cubic CaSiO3 perovskite (Pm-3m) by DD-RSH-CAM → theoretical direct band gap 8.439 eV
WNi8 (I4/mmm), +2.4% uniaxial strain along [100] by MEAM (force field) → average volume per atom 11.4 Å3/atom
Zr6ZnBi2 (P-62m) by SevenNet-0 (machine-learned potential) → enthalpy of formation -0.30 eV/atom
MoTiSnS6 (P3m1) by HSE06 (remark: doubtful: it includes the strain energy of another functional's geometry) → enthalpy of formation -0.73 eV/atom
CaZnCdTeO6 (R3) by HSE06+BSE → 589 nm reflectivity 11.52 %, n at 589 nm 2.027
Nb11Mo (Immm) by PET-MAD-S 1.6 (machine-learned potential) → bulk modulus B_0 112 GPa
Fe3Co2PdNi6 (Pmm2) by r²SCAN → total magnetic moment per atom 1.42 μB/atom
GaBr2 (C2/m) by SOGGA11 → absorption edge at α = 10 μm⁻¹ 3.446 eV, 589 nm reflectivity 12.50 %, n at 589 nm 2.094, extinction coefficient at 589 nm 0.000, n at 193 nm 2.030, extinction coefficient at 193 nm 1.003